At the r²SCAN+rVV10 level, the reaction [C6H15O3Si]* + Hf(MeCp)2Me(OMe) → Me* + [C6H15O3Si]Hf(MeCp)2(OMe)* (Hf(MeCp)2Me(OMe) = methoxo(methyl)bis(methylcyclopentadienyl)hafnium) at a full inhibitor layer of trimethoxy(propyl)silane (bound by Si(nPr)(OMe)3 → SiC6H15O3* + ½ H2; 1.9 per nm²) on Ru(0001) (clean surface) (slab cell with a surface area of 1.57 nm²) shows a QTAIM charge of the reacting Ru atom at the transition state of 0.08 e, a QTAIM charge of the reacting O atom at the transition state of -1.43 e, a QTAIM charge of the reacting Hf atom at the transition state of 2.24 e and a QTAIM charge of the reacting C atom at the transition state of -0.33 e.
According to r²SCAN+rVV10, magnesium-doped tetragonal ZrO2 (space group P42/nmc) with Mg on 6.25% of its cation sites and compensating vacancies on 3.12% of its O sites (epitaxial constraint: polar phase (111), biaxial strain +2%, orientation of lowest energy for this phase, 1 SQS, Zr30Mg2O62) (remark: not checked against measurements; the tetragonal cell is distorted, and is tetragonal only on average) has an average high-frequency dielectric constant ε∞ of 4.91.
At the rev-vdW-DF2 level, the CHC adlayer on the Ni/Si-terminated NiSi(010) surface (b < a < c) (lateral cell area: 1.16 nm²) (remark: the surface itself rearranges; at best metastable in rev-vdW-DF2) shows a surface work function at 11.3 adsorbates/nm² of 3.70 eV and a mean Bader partial charge summed over each adsorbate, at 11.3 adsorbates per square nanometer of -1.39 e.
At the harmonic transition-state theory on RPBE//rev-vdW-DF2 level, the reaction AlCpI* → Al(Cp)* + I* on Al/Rh-terminated RhAl(110) (remark: the barrier may be far too high, as the path may not begin at the reactant's lowest pose) shows a log₁₀ of the forward rate constant kf (s⁻¹) at 200 °C of 11.7, a log₁₀ of the forward rate constant kf (s⁻¹) at 300 °C of 12.1, a log₁₀ of the forward rate constant kf (s⁻¹) at 400 °C of 12.4 and a 300 °C reverse rate constant per site at unit coverages, log10(k/s⁻¹) of 1.7.
According to PBEsol on r²SCAN+rVV10 geometries, a freestanding (101)-oriented rutile GeO2 (P42/mnm) film 6 cation layers thick (2 by 1 cell, each surface having taken up 2 HCl for every 46 Å²) (remark: not checked against measurements; sensitive to the arrangement of H) has a vacuum-level difference ΔE_vac between the two sides (absolute value) of 0.00 eV.
According to optB88-vdW//rev-vdW-DF2, the reaction TaI5* + H* → TaI4* + HI* on Si-terminated TaSi2(10-12) (remark: the same calculation in rev-vdW-DF2 missed its lab check; the barrier may be far too high, as the path may not begin at the reactant's lowest pose; only an estimate, as no saddle converged) has an ETS − EIS, with the reactants adsorbed separately as the initial state of 2.32 eV.
At the binary-encounter-Bethe (BEB) theory on Hartree-Fock orbitals with an ωB97M-V threshold level, gaseous dmbd (name: 2,3-dimethyl-1,3-butadiene) shows a maximum of the total ionization cross section σ_ion(E) for electron collisions of 14.6 Å².
According to HISS, V_O in a-In-Ga-Zn-O (In:Ga:Zn = 3:1:2) (number of atoms: 168, sample index: 5) (remark: a learned potential made the glass; not checked against measurements; the highest saddle's energy is only estimated) has a long-range migration barrier from the lowest-energy site, charge state +2 of 1.30 eV.
At the optB86b-vdW on r²SCAN geometries level, Ru migration by the vacancy mechanism in ZrN (Fm-3m) (on N's site, paired with a vacancy of N, rich limits set by the pure elements or spontaneous vacancies, ignoring other compounds) (remark: the same calculation in r2SCAN missed its lab check; diffusion in real samples may be far faster) shows an activation energy for diffusion including vacancy formation in the zirconium-rich limit of 3.09 eV and an activation energy for diffusion including vacancy formation in the nitrogen-rich limit of 5.91 eV.
At the transition-state theory on optB88-vdW//r²SCAN+rVV10 level, the reaction Hf(NMe2)4 → C8H23HfN4* + H* (by C-H scission; Hf(NMe2)4 = tetrakis(dimethylamido)hafnium) at a full inhibitor layer of pivalic acid (bound by tBuCOOH → C5H9O2* + ½ H2; 3.4 per nm²) on Cu(111) (clean surface) (1.48 nm² slab cell, gas phase at 10 Pa) (remark: not checked against measurements; the inhibitors move aside, over an unknown barrier; with estimated vibrations) shows an Arrhenius activation energy at 250 °C, relative to the adsorbed state of 1.72 eV, a log10 of the forward rate constant from the adsorbed state (s⁻¹) at 250 °C of -6.7 and a log10 of the reactive sticking coefficient at 250 °C of -19.2.
According to ωB97M-V//ωB97X-D3(BJ), the gas-phase dissociative ionization e⁻ + SiH3(iPr-amd) → SiH3 + iPr-amd⁺ (rearranged) + 2 e⁻ (iPr-amd: N,N'-diisopropylacetamidinato) (remark: not checked against measurements) has a reaction threshold energy from thermochemistry at 0 K of 9.44 eV.
At the r²SCAN+rVV10 level, SF4 adsorbed on the hydroxylated α-Al2O3 (0001) surface (15.3 bridging OH nm⁻²) (molecular adsorption, coverage 0.73 nm⁻²) shows an E_def(surface) of 0.13 eV, a distortion energy of the adsorbate, E_dist,ads of 0.13 eV, an interaction energy between the deformed adsorbate and the deformed surface of -1.06 eV, a nonlocal vdW term of the adsorption energy of -0.26 eV, a change in vibrational zero-point energy (ZPE) due to adsorption of 0.02 eV and a maximum harmonic frequency of the adsorbate of 821 cm⁻¹.
According to transition-state theory on r²SCAN+rVV10, the reaction Ru(tmm)(CO)3 → Ru(tmm)(CO)2* + CO* (Ru(tmm)(CO)3 = tricarbonyl(trimethylenemethane)ruthenium) at a full inhibitor layer of thiophene (bound by thiophene → C4H3S* + ½ H2; 3.9 per nm²) on clean TiN(100) (1.78 nm² slab cell, gas phase at 10 Pa) (remark: not checked against measurements; from a constrained structure, not a true saddle; its electronic state is in doubt; the top may be a constrained point on the way into the layer; with estimated vibrations) has a log10(A / s⁻¹) for the reaction from the adsorbed state at 250 °C of 13.1 and a log10 of the forward rate constant from the adsorbed state (s⁻¹) at 250 °C of -4.7.
According to transition-state theory on r²SCAN+rVV10, the reaction phenol → OPh* + H* (by O-H scission, opening one of the surface's Si-O bonds) on a-SiO2 slab with 4.1 surface OH per nm² (1.45 nm² slab cell, gas phase at 10 Pa) (remark: this method missed its lab check on sticking probabilities; a lower path may exist; one patch of a glass that a learned potential made; the adsorbed and transition states count from slightly different forms of the surface; the product can fall back, so it assumes a further step that takes 1 s; the slab has a lower form; with estimated vibrations) has a log10 of net reaction events per site per second at 150 °C, disregarding competing reactions of -5.9, a log10 of net reaction events per site per second at 250 °C, disregarding competing reactions of -5.3, a log10 of net reaction events per site per second at 350 °C, disregarding competing reactions of -6.4 and a log10 of net reaction events per site per second at 450 °C, disregarding competing reactions of -7.4.
At the r²SCAN+rVV10//rev-vdW-DF2 level, the reaction BH3* → BH2* + H* on Mo(110) precovered with 6.2 Br per nm² (1.12 nm² cell) (remark: the same calculation in rev-vdW-DF2 missed its lab check on clean surfaces' barriers; any barrier to entering the layer is left out) shows a TS energy vs. gas-phase reactant of -2.39 eV.
According to DD-PBE0, H at an interstitial site in amorphous In-Ga-Zn oxide (In:Ga:Zn = 1:2:1 at. ratio) (structure 4, 171 atoms per cell, EF = EC, μ = ½E(H2)) (remark: a learned potential made the glass; not checked against measurements) has an E_f at the most stable site (q = +1) of -0.66 eV and an energy of formation at the most favourable site (charge -1, only the hydride included at -1) of 0.28 eV.